dissociative ionization of gaseous SO(OH)2 into SO2(OH) + H⁺ + 2 e⁻ by electron impact, parent molecule: sulfurous acid by r2SCAN-D4//ωB97X-D3(BJ) (remark: not checked against measurements) => thermochemical threshold energy at 0 K 17.01 eV
inward diffusion of N at the Ir(111) surface, the most weakly bound atom of an adsorbed layer of 5.2 N atoms/nm² (3 per cell), with the others left on the surface, from its most stable site up to 2.15 Å deep to that 2.15 to 4.3 Å deep by BEEF-vdW + harmonic transition-state theory on rescaled rev-vdW-DF2 geometries and vibrations (remark: not checked against measurements) => log10 of the rate constant in s⁻¹ (200 °C) -17.0, log10 of the rate constant in s⁻¹ (300 °C) -11.8, log10 of the rate constant in s⁻¹ (400 °C) -8.1